{"compound": "RaPtBr5Cl", "space_group": "Cm, monoclinic", "method": "DFT (r2SCAN)", "ΔE_f [eV per atom]": -1.31}